Calculated properties

A Zn atom (with a share of the trapped electrons; neighbours O at 2.08, 2.08, 2.08 and 2.30 Å; nearest metal Zn at 2.53 Å; 1.79 Å from the defect) at an O vacancy holding one H (charge -1; as H on metal; the missing O was bonded to 3 In and 1 Zn; nearest metals Zn at 1.5 Å, Zn at 1.7 Å, Zn at 1.8 Å, Zn at 2.4 Å and Zn at 3.2 Å) in InGaZnO$_{4}$ in the amorphous phase was studied in HSE06 on r²SCAN geometries (remark: such values missed their lab check; a learned potential made the glass; metals trap two of the electrons, and in HSE06 such forms are almost never as stable as charge +1; includes a lasting rearrangement of the glass), where its ⁶⁷Zn C_Q equals 14.3 MHz and its electric field gradient asymmetry parameter equals 0.20.